DFT (LDA) run on NaLiAu2Br4 (space group P2/m) (remark: doubtful: it includes the strain energy of another functional's geometry) finished: mixing energy relative to LiAuBr2 and NaAuBr2 in the R-3m structure = 7.527 meV per atom